When intermetallic La₂Ni₂In (#65) is calculated with r2SCAN, the mean atomic volume is 23.1 Å3/atom. We ran r²SCAN+rVV10 with independent particles and HSE06's gap, where absorption reaches 1 per μm on CsNa2Cu3As2 (R-3m) and found that its photon energy at which the absorption coefficient reaches 1 μm⁻¹ is 1.05 eV. When manganese zinc arsenide (Mn₂ZnAs₂) (#137) is calculated with r2SCAN, the density is 5.36 g/cm3, the ΔE vs. competing phases is 5 meV per atom and the cohesive energy (E_coh) is 3.09 eV per atom. We ran r2SCAN on PbPoO₃ (#76) and found that its mean atomic volume is 17.2 Å3/atom.